Calculated properties

PBEsol + a Boltzmann size-effect model gives rhombohedral Ni2AuSn4 [R-3m, no. 166] (Fuchs–Sondheimer p = 0, no grain-boundary scattering, averaged over orientations) (remark: not checked against measurements; its bulk resistivity comes from a calculation that missed its lab check) a square-wire resistivity at 295 K (5 nm wide) of 41.3 μΩ cm, a square-wire resistivity at 295 K (10 nm wide) of 26.4 μΩ cm, a square-wire resistivity at 295 K (20 nm wide) of 18.8 μΩ cm and a square-wire resistivity at 295 K (50 nm wide) of 14.4 μΩ cm.
r²SCAN + a Boltzmann size-effect model gives orthorhombic YCoGe2 [Cmcm, no. 63] ((101) single crystal, in-plane transport perpendicular to [10-1], fully diffuse surface scattering (p = 0)) (remark: not checked against measurements; its bulk resistivity comes from a calculation that missed its lab check) a square-wire resistivity at 295 K (5 nm wide) of 166 μΩ cm, a square-wire resistivity at 295 K (10 nm wide) of 109 μΩ cm and a square-wire resistivity at 295 K (20 nm wide) of 81.5 μΩ cm.
r²SCAN + a Boltzmann size-effect model predicts that orthorhombic Nb5B6 [Cmmm, no. 65] (upper face (110), I parallel to the (110) plane and ⊥ [001], single grain, diffuse surfaces (p = 0), lattice parameters with a less than b) (remark: not checked against measurements; its bulk resistivity comes from a calculation that missed its lab check) has a square-wire resistivity at 295 K (5 nm wide) of 34.0 μΩ cm, a square-wire resistivity at 295 K (10 nm wide) of 22.9 μΩ cm and a square-wire resistivity at 295 K (20 nm wide) of 17.3 μΩ cm.
r²SCAN + spin-orbit coupling + a Boltzmann size-effect model gives orthorhombic LuAlSi [Cmcm, no. 63] (Fuchs–Sondheimer p = 0, no grain-boundary scattering, averaged over orientations) (remark: not checked against measurements; its bulk resistivity comes from a calculation that missed its lab check) a square-wire resistivity at 295 K (5 nm wide) of 61.3 μΩ cm, a square-wire resistivity at 295 K (10 nm wide) of 39.0 μΩ cm, a square-wire resistivity at 295 K (20 nm wide) of 27.6 μΩ cm and a square-wire resistivity at 295 K (50 nm wide) of 20.9 μΩ cm.
r²SCAN + a Boltzmann size-effect model predicts that orthorhombic Lu2Ni2In [Cmmm, no. 65] (upper face (010), I parallel to the (010) plane and ⊥ [001], single grain, diffuse surfaces (p = 0), lattice parameters with a less than b) (remark: not checked against measurements; its bulk resistivity comes from a calculation that missed its lab check) has a square-wire resistivity at 295 K (5 nm wide) of 19.3 μΩ cm, a square-wire resistivity at 295 K (10 nm wide) of 14.6 μΩ cm and a square-wire resistivity at 295 K (20 nm wide) of 12.3 μΩ cm.